Calculated properties

AsC4PSe2Sn8 (Imm2) was studied in GGA-PBEsol, where its formation energy from the elements equals 0.56 eV/atom.

Within r²SCAN, CrFeSi (F-43m) is found to have a formation energy from the elements of 0.01 eV/atom.

Within GGA-PBEsol, Nb3V3Pt2 (R32) is found to have a formation energy from the elements of -0.40 eV/atom.

Within HSE06, AsBiIn2 (I-42d) (remark: doubtful: it includes the strain energy of another functional's geometry) is found to have a formation energy from the elements of -0.20 eV/atom.